Simulation summary

When orthorhombic C1 Fe2 Ge1 La1 in #63 is calculated with r²SCAN+SOC, the magneto-crystalline anisotropy energy density K_MCA is 0.72 MJ/m³ and the magnetic anisotropy ΔE is 0.18 meV per magnetic atom.